DFT results

Sr2AuIn3 [Cm, #8] / PET-OMat-S (machine-learned potential) / arithmetic mean of the Voigt and Reuss shear moduli: 18.92 GPa / polycrystalline Young's modulus (Hill): 48.92 GPa / Poisson's ratio (Voigt–Reuss–Hill average): 0.293 / longitudinal sound speed in the polycrystalline material: 3.070 km s⁻¹ / polycrystalline shear wave velocity: 1.661 km s⁻¹ / elastic-constant Debye temperature T_D: 179.8 K
Hg5S2Se2Te [I-4m2, #119] / PBEsol / arithmetic mean of the Voigt and Reuss shear moduli: 14.01 GPa / polycrystalline Young's modulus (Hill): 38.60 GPa / C11: 78.71 GPa / C12: 33.61 GPa / C13: 47.06 GPa / C33: 60.24 GPa